r2SCAN predicts that the (01-15) surface plane of Eu3Sc4O9 [R3, no. 146] (remark: may be polar) has a surface energy per unit area of 1.12 J m⁻².
r2SCAN predicts that TlCaB5O10 [P2_1/c, no. 14] has a volume per atom of 9.6 A^3/atom.
r2SCAN predicts that YBi3O6 [Im-3m, no. 229] has an E_form of -1.83 eV atom⁻¹.
RPBE gives the (1 1 0) surface plane of EuCo5 [Cmcm, no. 63] an Ead of N using RPBE of -0.65 eV.
r2SCAN gives ordered CdSe0.25S0.75 [Pmn2_1, no. 31] a D_calc of 4.95 g/cm3, an E_hull (compound itself excluded from the hull) of 2 meV per atom and a cohesive energy of 2.76 eV atom⁻¹.
r2SCAN predicts that AlAsO4 [Cmmm, no. 65] has an E_form of -2.17 eV atom⁻¹. In experiments on AlAsO4 (P3121), the formation enthalpy is -1431.1 kJ/mol (298.15 K).
HSE06 predicts that BiAlSn6O16 [P2] has a computed band-gap energy of 2.45 eV.
G0W0 with spin-orbit coupling predicts that HgZn2BeTe4 [P-42m, no. 111] has a computed band-gap energy of 1.68 eV.